First-principles data

* rhombohedral HMgNSr (R3m, #160): PBEsol+D3(BJ) electron effective mass 0.48 electron masses
* Al5N2P3 (R3m): HSEsol electron effective mass 0.21 electron masses